With rev-vdW-DF2, we obtain for Ag incorporated on the vanadium sublattice (Ag_V) in L12 VIr3 (on 1 of 8 sublattice sites) a density of electronic states g(E) within roughly 0.4 eV on either side of the Fermi level of 0.709 states/eV per atom.
With HSE06, we obtain for a neutral Sc interstitial in Sc2ZrGaN (P4/mmm) (40-atom cell) a density of electronic states g(E) within roughly 0.4 eV on either side of the Fermi level of 0.439 states/eV per atom.
With r2SCAN, we obtain for Ni3InSnS2 (R-3m, #166) a density of electronic states g(E) within roughly 0.4 eV on either side of the Fermi level of 0.441 states/eV per atom.
With BLYP, we obtain for ordered Hf2.5Zr0.5ZnP (Cm, #8) a density of electronic states g(E) within roughly 0.4 eV on either side of the Fermi level of 0.697 states/eV per atom.
Calculations on Au incorporated on the W sublattice (AuW) in hP12-WB2 (P6_3/mmc, #194) (6.25% Au doping) with r2SCAN yield a density of electronic states g(E) within roughly 0.4 eV on either side of the Fermi level of 0.255 states/eV per atom.
With SOGGA, we obtain for As substituting for S (site 3 of 3) in Pt5S3Se5Te2 (P3m1) (1 in 9) a density of electronic states g(E) within roughly 0.4 eV on either side of the Fermi level of 0.275 states/eV per atom.
Calculations on a neutral vacancy on the Pt sublattice (VPt) (site 2 of 3) in FeCo4Pt5 (Pmmm, #47) (periodic cell with 40 atoms) with r2SCAN yield a density of electronic states g(E) within roughly 0.4 eV on either side of the Fermi level of 0.744 states/eV per atom, a spin polarisation near the Fermi level of -58.51 %, a net μ_spin per cell of 53.3 μ_B and a maximum atom-resolved spin moment of 3.340 μ_B.
Calculations on Zr incorporated on the Ti sublattice (ZrTi) in Ti2Ni2Ag (P4/mbm, #127) (on 1 of 12 sublattice sites) with PBEsol yield a density of electronic states g(E) within roughly 0.4 eV on either side of the Fermi level of 0.838 states/eV per atom.